Sc4FeZn3 in P4/mmm by HSEsol → calculated band gap 0.00 eV
WBi2 in I4/mcm by PBEsol → formation energy 0.58 eV per atom
Co2Ni3Pt5Cu6 in P1, ordered P1 structure with 62% unlike-atom pairs by r2SCAN → formation energy -0.05 eV per atom
Sr2CdO2I2 in C2/m by HSE06 → calculated band gap 4.10 eV
Co2Ni2AgAl5 in P2/m by PBEsol → formation energy -0.51 eV per atom
PtAgF6 in R-3, at 12 GPa by r2SCAN → density of states within about 0.2 eV of the Fermi level 0.906 states/eV per atom
WZn7 in Fm-3m by PBEsol → density of states within about 0.2 eV of the Fermi level 0.263 states/eV per atom, shear modulus (Hill average) 54.03 GPa, Young's modulus (Hill average) 141.9 GPa, elastic constant C11 169.2 GPa, elastic constant C12 105.5 GPa, elastic constant C44 77.00 GPa
Tl2ZnF4 in I4/mmm, (001) in-plane biaxial strain of +2%, no out-of-plane cell relaxation by HSE06 → calculated band gap 5.04 eV
Ga6AlN3As4 in Imm2 by HSE06 (remark: doubtful: it includes the strain energy of another functional's geometry) → formation energy -0.25 eV per atom
PdTeBr in C2/m by rev-vdW-DF2 → formation energy -0.44 eV per atom
MgRuIn in Amm2 by r2SCAN → density of states within about 0.2 eV of the Fermi level 0.380 states/eV per atom
Al3BN2Sb2 in Pm by r2SCAN+D4+SOC (remark: doubtful: it includes the strain energy of another functional's geometry) → formation energy -0.35 eV per atom